Calculated properties

Compound & Symmetry & System & Method & Remark & Mean electron mass [electron masses] \\
\hline
Mo$_{3}$S$_{3}$SeTe$_{2}$ & Cm, monoclinic & 2D slab, 1L & r²SCAN+D3(BJ) & - & 0.52 \\
Na$_{2}$NbO$_{6}$Ta & R3, rhombohedral & - & PBEsol & - & 0.65 \\
Br$_{6}$KNaTe & P312, trigonal & - & r2SCAN & doubtful & 1.52 \\
K4Li3AgSe4 & I-42m & - & vdW-DF & - & 0.25 \\
Al$_{2}$In$_{2}$PSb$_{3}$ & Cmm2, orthorhombic & - & HSE12 & - & 0.18 \\
Ba$_{6}$MoO$_{12}$W & R-3, rhombohedral & - & r2SCAN & - & 1.62 \\
BaO$_{4}$Y$_{2}$ & Fd-3m, cubic & - & mBJ & - & 0.87 \\
Cs$_{2}$Rh$_{2}$SSe$_{3}$ & Cm, monoclinic & - & r²SCAN+SOC & doubtful & 0.35 \\